Calculated properties

crystal, system, theory, remark, shortest edge length of the pseudo-cubic unit cell [Å], median of the three pseudocubic lattice parameters [Å], long-axis lattice parameter of the pseudocubic cell [Å]
"Mg/Nb-codoped ZrO2 in the antipolar Pbca phase, 3.12 cation% Mg and 6.25 cation% Nb", "zero external stress, random alloy modelled by one Zr29Nb2MgO64 SQS", DFT (PBEsol), not checked against measurements, 5.007, 5.061, 5.235
"(Mg, Ta) co-doped monoclinic Hf0.5Zr0.5O2 (P21/c) with 6.25% Mg and 12.5% Ta on the cation sites", "zero external stress, random alloy modelled by one Hf13Zr13Ta4Mg2O64 SQS", r2SCAN meta-GGA, not checked against measurements, 5.103, 5.173, 5.293
polar orthorhombic (Pca21) HfO2 with Lu on 6.25% of the cation sites and compensating vacancies on 1.56% of the O sites, "clamped to the polar phase's (111) plane at +2% biaxial strain, in its own lowest orientation, one quasi-random Hf30Lu2O63 cell", DFT (PBEsol), not checked against measurements, 5.070, 5.101, 5.278
tetragonal (P42/nmc) ZrO2 with Sc on 12.5% of the cation sites and compensating vacancies on 3.12% of the O sites, "clamped to the polar phase's (111) plane at +2% biaxial strain, in its own lowest orientation, one quasi-random Zr28Sc4O62 cell", r2SCAN meta-GGA, "not checked against measurements; the tetragonal cell is distorted, and is tetragonal only on average", 5.113, 5.138, 5.228
non-polar orthorhombic (Pbcn) HfO2 with Y on 6.25% of the cation sites and compensating vacancies on 1.56% of the O sites, "clamped to the polar phase's (001) plane at -3% biaxial strain, in its own lowest orientation, one quasi-random Hf30Y2O63 cell", r2SCAN meta-GGA, not checked against measurements, 4.894, 5.103, 5.803
"Hf0.5Zr0.5O2 in the monoclinic P21/c phase, Sc substituting on 3.12% of cation sites and H on 1.56% of anion sites", "zero external stress, random alloy modelled by one Zr16Hf15ScO63H SQS", HSE06 hybrid DFT, not checked against measurements, 5.139, 5.181, 5.309
"orthorhombic antipolar ZrO2 (space group No. 61, Pbca) containing lutetium on 6.25% of its cation sites and charge-balancing oxygen vacancies on 1.56% of its O sites", "polar-phase (111) in-plane lattice, ε∥ = -2%, this phase in its lowest-energy epitaxial orientation, single quasirandom Zr30Lu2O63 supercell", DFT-LDA, not checked against measurements, 4.963, 5.023, 5.174
"P21/c-phase Hf0.5Zr0.5O2 doped with strontium (3.12% of cations), with oxygen vacancies on 1.56% of oxygen sites for charge compensation and on another 3.12% without compensation", "zero external stress, random alloy modelled by one Zr16Hf15SrO61 SQS", HSE06 hybrid DFT, not checked against measurements, 5.142, 5.195, 5.310
"Pca2₁ Hf0.5Zr0.5O2 with 3.12% Sr on cation sites, compensated by vacancies on 1.56% of O sites", "polar-phase (111) in-plane lattice, ε∥ = 0%, this phase in its lowest-energy epitaxial orientation, single quasirandom Zr16Hf15SrO63 supercell", DFT-LDA, not checked against measurements, 5.006, 5.037, 5.206
"orthorhombic antipolar Hf0.75Zr0.25O2 (space group No. 61, Pbca) containing gallium on 6.25% of its cation sites and charge-balancing oxygen vacancies on 1.56% of its O sites", "zero external stress, random alloy modelled by one Hf23Zr7Ga2O63 SQS", r2SCAN+rVV10, not checked against measurements, 4.992, 5.055, 5.209
antipolar orthorhombic (Pbca) Hf0.5Zr0.5O2 with La on 6.25% of the cation sites and Ta on 6.25% of the cation sites, "clamped to the polar phase's (001) plane at -2% biaxial strain, in its own lowest orientation, one quasi-random Hf14Zr14La2Ta2O64 cell", DFT (PBEsol), not checked against measurements, 4.970, 5.158, 5.257
antipolar orthorhombic (Pbca) Hf0.5Zr0.5O2 with Ce on 12.5% of the cation sites, "clamped to the polar phase's (111) plane at -2% biaxial strain, in its own lowest orientation, one quasi-random Hf14Zr14Ce4O64 cell", DFT (PBEsol), not checked against measurements, 5.041, 5.088, 5.225